{"compound": "Ga2AlP3", "space_group": "I-4m2", "system": "(100) surface, 5.8 Å film", "method": "GGA-PBEsol", "average nearest-neighbour interatomic distance [Å]": 2.338, "distance between the top and bottom atomic planes of the slab [Å]": 4.280, "shortest interatomic distance [Å]": 2.320}
{"compound": "rhombohedral Al3V3N8", "space_group": "R3", "system": "carbon substituting for nitrogen (next to 3 Al), with 6.25% carbon", "method": "revTPSS", "total spin moment per cell [μB]": 1, "maximum spin magnetic moment on a single atom [μB]": 0.233}